DFT results

* CrPd2Au6 (C2/m), (010) surface, 4.0 Å film: DFT-PBEsol (remark: not the ground state) electron work function 5.3 eV